We ran PBEsol on a (110) superlattice of perovskite BaTiO3 and BaZrO3 (3 and 1 cation planes in turn, stress-free, space group Pmm2, pseudocubic axes a ≤ b) (remark: not checked against measurements; the cell is polar, so this may be a frozen ferroelectric's response) and found that its ionic polarization calculated from formal charges is 21.0 μC/cm².
We ran LDA on perovskite KTaO₃ with 4 Ta replaced by Nb in a supercell of 8 formula units (single quasirandom supercell relaxed to zero stress, Cc, pseudocubic axes ordered a ≤ b ≤ c) (remark: not checked against measurements; the cell is polar, so this may be a frozen ferroelectric's response; the soft mode is very sensitive to the pseudopotentials; includes local shifts around the defects) and found that its ionic polarization calculated from formal charges is 9.8 μC/cm².
We ran r²SCAN+rVV10 on an anatase TiO₂ supercell of 16 formula units with 2 Y and 1 W substituting for Ti (minimum-energy configuration among those examined, symmetry P1, at zero applied stress, ideal anatase axes ordered a ≤ b) (remark: not checked against measurements; the cell is polar, so this may be a frozen ferroelectric's response; includes local shifts around the defects) and found that its ionic polarization calculated from formal charges is 6.9 μC/cm².
When a (110) superlattice composed of the perovskites BaTiO₃ and BaSnO₃ (3 and 1 cation planes in turn, stress-free, space group Pmm2, pseudocubic axes a ≤ b) is calculated with LDA (remark: not checked against measurements; the cell is polar, so this may be a frozen ferroelectric's response), the ionic polarization calculated from formal charges is 15.0 μC/cm².
When La-doped rutile TiO₂ with 2 La replacing Ti and 1 O vacancy per 8 formula units ((101) film strained to lattice-match SnO₂, minimum-energy configuration among those sampled, P1 space group, ideal rutile coordinate system) is calculated with LDA (remark: not checked against measurements; the rutile cell is probably only metastable; the rutile cell is partly reconstructed; for one orientation of the dopants; the film keeps a shear from its dopants' order; undoped rutile TiO2 comes out much too soft; includes local shifts around the defects), the ionic polarization calculated from formal charges is 11.5 μC/cm².
We ran LDA on a rutile TiO₂ supercell (16 formula units) with 2 Y and 1 Mo substituting for Ti atoms (lowest-energy configuration found, relaxed to zero stress, space group P1, parent rutile axes with a ≤ b) (remark: not checked against measurements; the rutile cell is partly reconstructed; the rutile cell can't hold a distortion that may lower it; the cell is polar, so this may be a frozen ferroelectric's response; undoped rutile TiO2 comes out much too soft; includes local shifts around the defects) and found that its ionic polarization calculated from formal charges is 8.1 μC/cm².
We ran PBEsol on perovskite-structured NaTaO₃ ((110) film at +2% biaxial strain, space group Pna21, pseudocubic axes a ≤ b) (remark: not checked against measurements; functionals disagree on how polar it is; the cell is polar, so this may be a frozen ferroelectric's response; the soft mode is very sensitive to the pseudopotentials) and found that its ionic polarization calculated from formal charges is 11.0 μC/cm².
We ran LDA on anatase-phase TiO₂ with 1 In substituted for Ti and 1 Li inserted interstitially in a cell of 16 formula units (most stable arrangement identified, unstressed, Pmm2 (No. 25), ideal anatase frame with a ≤ b) (remark: not checked against measurements; functionals give different space groups; the cell is polar, so this may be a frozen ferroelectric's response; includes local shifts around the defects) and found that its ionic polarization calculated from formal charges is 1.0 μC/cm².
When perovskite SrTiO₃ with 2 Sr replaced by Na and 2 Ti by Nb in a supercell of 8 formula units (SG P1, 1 SQS cell, unstressed, pc axes a ≤ b ≤ c) is calculated with r²SCAN+rVV10 (remark: not checked against measurements; functionals give different space groups; the cell is polar, so this may be a frozen ferroelectric's response; omits the quantum motion that keeps real SrTiO3 non-polar; includes local shifts around the defects), the ionic polarization calculated from formal charges is 15.5 μC/cm².
We ran r²SCAN+rVV10 on In-doped rutile TiO₂ with 2 In replacing Ti and 2 interstitial H per 8 formula units (minimum-energy configuration among those sampled, fully optimized, Pm symmetry, axes as in undistorted rutile, ordered a ≤ b) (remark: not checked against measurements; another form of the cell is lower in this method; the cell is polar, so this may be a frozen ferroelectric's response; undoped rutile TiO2 comes out much too soft; includes local shifts around the defects) and found that its ionic polarization calculated from formal charges is 4.4 μC/cm².
When perovskite CaTiO₃ with 1 Ca replaced by Zn in a supercell of 8 formula units (at zero stress, Pm phase, pseudocubic a ≤ b ≤ c) is calculated with LDA (remark: not checked against measurements; the perovskite cell's tilts and polarity may come from its cation order; the cell is polar, so this may be a frozen ferroelectric's response; includes local shifts around the defects), the ionic polarization calculated from formal charges is 23.5 μC/cm².
When a (111) superlattice composed of the perovskites BaTiO₃ and BaZrO₃ (2 and 2 cation planes in turn, stress-free, space group Cm, pseudocubic axes a ≤ b ≤ c) is calculated with r²SCAN+rVV10 (remark: not checked against measurements; functionals disagree on whether it's polar; the cell is polar, so this may be a frozen ferroelectric's response), the ionic polarization calculated from formal charges is 7.6 μC/cm².
When perovskite BaTiO₃ with 1 Ba replaced by Cd in a supercell of 8 formula units (stress-free, space group Amm2, pseudocubic axes a ≤ b ≤ c) is calculated with LDA (remark: not checked against measurements; functionals give different space groups; the cell is polar, so this may be a frozen ferroelectric's response; one mode may be slightly unstable; includes local shifts around the defects), the ionic polarization calculated from formal charges is 24.0 μC/cm².
We ran LDA on Gd/F co-substituted anatase TiO₂ with 1 Gd on the Ti sublattice and 1 F on the O sublattice per 16 f.u. (minimum-energy configuration among those examined, symmetry P1, at zero applied stress, ideal anatase axes ordered a ≤ b) (remark: not checked against measurements; functionals give different space groups; the cell is polar, so this may be a frozen ferroelectric's response; includes local shifts around the defects) and found that its ionic polarization calculated from formal charges is 2.6 μC/cm².
We ran r²SCAN+rVV10 on anatase TiO2 with 2 Nd for Ti and 1 O vacancy in 16 formula units (lowest arrangement found, stress-free, space group P1, the ideal anatase cell's axes a ≤ b) (remark: not checked against measurements; the anatase cell is partly reconstructed; an anion lies between two sites, so this means little; functionals give different space groups; the cell is polar, so this may be a frozen ferroelectric's response; includes local shifts around the defects) and found that its ionic polarization calculated from formal charges is 15.7 μC/cm².
When perovskite SrZrO₃ with 1 Zr replaced by Zn and 2 Sr by La in a supercell of 8 formula units (most stable configuration found, fully relaxed, P1 symmetry, pseudocubic a ≤ b ≤ c) is calculated with PBEsol (remark: not checked against measurements; the cell is polar, so this may be a frozen ferroelectric's response; includes local shifts around the defects), the ionic polarization calculated from formal charges is 4.8 μC/cm².